First-principles data

| Formula | Space group | Functional | Result | measured |
|---|---|---|---|---|
| barium aluminosilicate | P-3m1 | r2SCAN | heat of formation -3.3 eV/atom | BaAl2Si2O8 (phase not stated): formation enthalpy -4222.1 kJ/mol (298 K) |
| In7CuBa2 | P-4m2 | r2SCAN | ε2^inter(0.5 eV) 62; ε2^inter(0.75 eV) 24; ε2^inter(1 eV) 21; ε2^inter(1.25 eV) 21; ε2^inter(1.5 eV) 27; ε2^inter(2 eV) 21 | - |